Computed values

* triclinic Li9V5Si2O16 (P-1): r2SCAN+U avg. Bader charge (Li) 0.90 e, avg. Bader charge (V) 1.88 e, avg. Bader charge (Si) 3.30 e, avg. Bader charge (O) -1.51 e
* orthorhombic Cs2CrBr2Cl2 (Cmce): r2SCAN+U+rVV10 shifted to the HSE06 gap long-wavelength refractive index 1.76, clamped-ion dielectric permittivity ε(∞) 3.10, refractive index at 589 nm 1.82, long-wavelength Δn 0.039, optical birefringence at 589 nm 0.087, Vd 12
* Sr3CoRu2O9 (P-3m1): hybrid DFT (HSE06) max. abs. magnetic moment per Co atom (within atomic spheres) 2.64 μB, max. abs. magnetic moment per Ru atom (within atomic spheres) 1.56 μB, max. abs. magnetic moment per O atom (within atomic spheres) 0.18 μB
* monoclinic K2NdPmTe4 (potassium neodymium promethium telluride) (P2/m): r2SCAN+rVV10 E_f -1.67 eV atom⁻¹
* K3Li2F6 (Fmmm): DFT (r2SCAN) magnetic moment 0.09 μB/atom
* monoclinic LiMoP2O7 (P21): r2SCAN+U elastic modulus c44 59.9 GPa, elastic modulus c55 36.7 GPa, elastic modulus c66 67.4 GPa, elastic modulus c15 -24.8 GPa, elastic modulus c25 -27.0 GPa, elastic modulus c35 -21.7 GPa
* orthorhombic Ag2Au2Zn7 intermetallic (Imm2): DFT (r2SCAN) interband part of Im ε(ω) at a photon energy of 3 eV 12, interband part of Im ε(ω) at a photon energy of 5 eV 3.1
* Li2PbZrF8 (I-4): DFT (r2SCAN) mean atomic volume 12.5 Å^3/atom